DFT results

Task: estimate the PBEsol+DMFT result for La2Pd2PBiO2 (P4mm) (at 2.5 GPa).
Answer: maximum dynamically screened moment of a d shell in the paramagnetic state 0.029 Bohr magnetons, max. d-shell μ_inst 0.762 Bohr magnetons and m*/m_band 1.019